Simulation summary

MeSO3H adsorbed on amorphous SiO2 with 4.1 OH per nm², adsorbed without dissociation, 0.69/nm² by HSE06-D3//r2SCAN+rVV10 (remark: the same calculation in r2SCAN+rVV10 missed its lab check; distant slab atoms move, so it may depend on the cell's size; one small patch, and a learned potential made the glass; the surface is metastable, as it has a lower form) → adsorption energy (negative if bound) -1.22 eV
acetylacetone (enol) adsorbed on bare α-Al2O3(0001), coverage 0.73 per nm², intact by rev-vdW-DF2//r2SCAN+rVV10 (remark: at best metastable, as a reacted form is lower in r2SCAN+rVV10) → adsorption energy (negative if bound) -1.85 eV
SiMe3(NHSiMe3) adsorbed on amorphous HfO2 with 6.7 OH per nm², coverage 0.84 per nm², intact by ωB97M-V//r2SCAN+rVV10 (remark: not checked against measurements; one small patch, and a learned potential made the glass) → adsorption energy (negative if bound) -1.14 eV
1,2,4-triazole adsorbed on bare Mo(110), coverage 0.89 per nm², intact by vdW-DF2 (remark: the same calculation in r2SCAN+rVV10 missed its lab check) → adsorption energy (negative if bound) -1.07 eV
SiH(NMe2)3 adsorbed on Si(110), with one H on each top Si atom, adsorbed without dissociation, 0.80/nm² by HSE06-D3//r2SCAN+rVV10 (remark: not checked against measurements) → adsorption energy (negative if bound) -0.64 eV
NEt3 adsorbed on β-Si3N4(0001) with 6.0 NH2 and 6.0 NH per nm², adsorbed without dissociation, 0.67/nm² by RPBE-D3//r2SCAN+rVV10 (remark: not checked against measurements) → adsorption energy (negative if bound) -0.59 eV
cyclo[C(CH2CH3)CH2CH2CH2CH2CH] surface species on ruthenium (10-11) by RPBE//rev-vdW-DF2 (remark: the same calculation in rev-vdW-DF2 missed its lab check) → adsorption energy E_ads (negative = bound) 0.25 eV, energy of formation from CH4(g) and H2(g) 7.75 eV
O2 adsorbed on Si-terminated Mo5Si3(110) by r2SCAN+rVV10//rev-vdW-DF2 (remark: the same calculation in rev-vdW-DF2 missed its lab check; some starts fell apart, so it may be short-lived) → adsorption energy E_ads (negative = bound) -2.76 eV, energy of formation from H2O(g) and H2(g) 2.20 eV